DFT results

transition-state theory on optB88-vdW//r²SCAN+rVV10 predicts that the reaction Hf(NMe2)4 → C8H23HfN4* + H* (by C-H scission; Hf(NMe2)4 = tetrakis(dimethylamido)hafnium) at a full inhibitor layer of butanoic acid (bound by nPrCOOH → C4H7O2* + ½ H2; 6.3 per nm²), less one molecule per cell, on clean (0001) facet of Ru (surface cell area 1.57 nm², p = 10 Pa) (remark: not checked against measurements; a product has no bond to the surface, and might desorb; with estimated vibrations) has a lg(k_rev/s⁻¹), T = 250 °C of 3.0.